First-principles data

| Formula | Symmetry | Case | Functional | MLIP-BTE ⟨κ_lat⟩ at 300 K [W/m·K] | BTE-calculated κ_latt in the direction of easiest heat flow at 300 K (ML interatomic potential) [W/m·K] | Lattice thermal conductivity along the least conductive direction at 300 K (BTE, machine-learned potential) [W/m·K] | Highest-to-lowest directional ratio of lattice thermal conductivity κl at 300 K obtained by solving the BTE with a machine learning potential (MLP) | Mean lattice contribution to the thermal conductivity at 300 K with all elements monoisotopic (Boltzmann equation, machine-learnt potential) [W/m·K] | MLIP-BTE average phonon linewidth normalized by frequency at 300 K [%] |
|---|---|---|---|---|---|---|---|---|---|
| Ga3Sc2La3O12 | Ia-3d | temperature: 300 | Boltzmann equation in PET-MAD, on a structure that the potential relaxed and DFT didn't | 6.72 | 6.72 | 6.72 | 1.00 | 6.73 | 1.51 |